Simulation summary

- Sr$_{3}$MgAl$_{8}$ in R3m, substitutional thallium impurity at the aluminum site (Tl$_{Al}$) (site 2 of 4), 1 out of 32: DFT-PBEsol energy of substitution 0.13 eV